Simulation summary

1. tetragonal NiNb₈PTe₈ in P422: r2SCAN+rVV10 surface energy of the lowest termination of the easiest face 0.10 J/m², work function of the lowest termination of the easiest face 4.75 eV